Calculated properties

Q: What does r2SCAN+U+rVV10 give for BiFe3O6 in R-3?
A: The formation energy is -1.56 eV per atom.

Q: What does r²SCAN give for Sr4CoFeN4 in Cm?
A: The volume is 18.1 Å³ per atom.

Task: estimate the r²SCAN result for ZnHfN in P3.
Answer: formation energy -1.20 eV per atom

Q: What does r²SCAN give for Sc2ZrCu in Cmcm?
A: The bulk modulus is 79 GPa.

Experimentally, SbAs (hexagonal, R-3m) has a density of 6 g/cm³ (298 K).
Task: estimate the r2SCAN+rVV10 result for SbAs in R-3m.
Answer: density 6.26 g/cm³, cohesive energy 2.92 eV/atom and states at Fermi level 0.068 per eV per atom

Q: What does r2SCAN+rVV10 give for RhBi3 in Im-3?
A: The magnetic moment is 0.00 μB per atom.

Task: estimate the r2SCAN+rVV10 result for Ni2Cr2Se5 in C2/m.
Answer: volume 18.1 Å³ per atom

Task: estimate the GGA-PBEsol result for MnNbN in P4/nmm.
Answer: largest atomic moment 0.92 μB, magnetisation 0.00 T, size of the spin polarisation at Fermi level 0.00 % and lead of parallel spins over the best other order -7 meV per magnetic atom

Q: What does r2SCAN+U give for BaMo2(P2O7)2 in C2/c (remark: the magnetic order is undecided)?
A: The magnetic moment is 0.14 μB per atom.

Task: estimate the r²SCAN result for SrCu2F6 in C2/c.
Answer: formation energy -2.64 eV per atom

Task: estimate the r2SCAN+rVV10 result for B2H2F8 in C2/m.
Answer: volume 11.6 Å³ per atom

Task: estimate the r2SCAN+rVV10 result for LaAsSe in Pnma.
Answer: magnetic moment 0.00 μB per atom

Q: What does r²SCAN give for Ni3RhSi4 in Pm?
A: The magnetic moment is 0.00 μB per atom.

Q: What does r²SCAN give for BaGeO2 in Pbcm?
A: The magnetic moment is 0.00 μB per atom.

Q: What does r2SCAN+U give for Zn2FeScO5 in P3m1?
A: The largest atomic moment is 3.79 μB, the magnetisation is 0.00 T and the lead of parallel spins over the best other order is -219.3 meV per magnetic atom.

Q: What does r²SCAN give for Ga2V2S5 in R-3m?
A: The density is 3.76 g/cm³, the energy above competing phases is 28 meV/atom and the cohesive energy is 4.34 eV/atom.

Q: What does PBEsol+DMFT at 600 K with a fixed double counting, paramagnetic give for LaCo2Cu3 in P6/mmm (double counting: fixed, bands: pbesol, kelvin: 600)?
A: The paramagnet's gap by DMFT is 0.0 eV, the mass enhancement by DMFT is 2.31, the electronic heat capacity coefficient γ by DMFT, per formula unit is 68.7 mJ/(mol K²), the paramagnet's largest lasting local moment along one axis by DMFT is 0.80 μB and the largest instantaneous local moment along one axis by DMFT is 1.56 μB.

Q: What does r²SCAN give for zinc thiogallate (ZnGa2S4) in P-1?
A: The shear modulus is 27 GPa and the Young's modulus is 68 GPa.

Q: What does r²SCAN give for Co2Rh in I4/mmm?
A: The magnetic moment is 1.69 μB per atom.

Q: What does PBEsol+DMFT at 600 K with a fixed double counting give for LiV4TlC42S8 in P3 (double counting: fixed, bands: pbesol, kelvin: 600)?
A: The magnetic ions' share of the states at the poorer edge of the gap by DMFT, taken as 0 if there is no gap or a wide band sets it is 0.00 %.

Q: What does r²SCAN give for WNi in P4/nmm?
A: The theoretical band gap is 0.00 eV.

Q: What does r²SCAN give for KOsO3 in R-3?
A: The volume is 14.8 Å³ per atom.

Q: What does G0W0@HSE06 with spin-orbit coupling give for Lu2SiBr2 in P-3m1?
A: The inversion energy by G0W0 (negative if inverted) is 1.10 eV and the margin of the class by G0W0 is 1.10 eV.

Task: estimate the r2SCAN+rVV10 result for HgGa2S2 in C2/m.
Answer: volume 22.7 Å³ per atom

Q: What does r²SCAN give for KBaBi2CrTc3O12 in R3?
A: The bulk modulus is 136 GPa.

Q: What does r2SCAN+rVV10 give for a MgMo3Co4Ge4(111) slab in I-42m (NSP calculation) (remark: may be polar)?
A: The surface energy is 2.66 J/m².

Task: estimate the PET-MAD, harmonic, on a structure that the potential relaxed and DFT didn't result for In5BiSe in Pm.
Answer: lowest optical phonon at Γ (negative if imaginary) by a learned potential -6 cm⁻¹, highest phonon at Γ without the LO shift by a learned potential 222 cm⁻¹, lowest phonon among the waves that double the cell (negative if imaginary) by a learned potential -29 cm⁻¹, most imaginary phonon (negative, or 0 if there is none) by a learned potential -29 cm⁻¹ and top of the phonon spectrum by a learned potential 223 cm⁻¹

Experimentally, FeOF (P42/mnm) has an ordered moment of 4.8 μB (for Fe, 4.2 K).
Q: What does r2SCAN+U give for iron oxyfluoride (FeOF) in Pnma?
A: The largest atomic moment is 3.86 μB, the magnetisation is 0.00 T and the lead of parallel spins over the best other order is -215.9 meV per magnetic atom.

Q: What does PBEsol+DMFT at 600 K give for V3(BO3)2 in Pnnm (double counting: following, bands: pbesol, kelvin: 600)?
A: The magnetic ions' share of the states at the poorer edge of the gap by DMFT, taken as 0 if there is no gap or a wide band sets it is 68 %.

Q: What does r2SCAN+rVV10 give for calcium metavanadate (CaV2O6) in C2/m?
A: The density is 3.65 g/cm³, the energy above competing phases is 8 meV/atom and the cohesive energy is 6.08 eV/atom.

Q: What does r2SCAN+U give for K2Mn7Fe4O20(OH)2 in P1?
A: The shear modulus is 76 GPa.

Task: estimate the r²SCAN result for Ca2RhSi in Cc.
Answer: volume 23.7 Å³ per atom